DFT results

| Crystal | Space group | System | Method | Cell volume per atom [Å^3/atom] |
|---|---|---|---|---|
| Mg3FeB8 | Cmmm | +1.5% biaxial strain in the (001) plane | GGA-PBE | 9.2 |